Computed values

* La-Ru-Pt-In compound La3RuPt2In3 in P-62m: DFT-r2SCAN enthalpy of formation -0.88 eV/atom
* Ba2GeSi3 in Pnma: DFT-r2SCAN modulus of rigidity 20 GPa, tensile modulus 51 GPa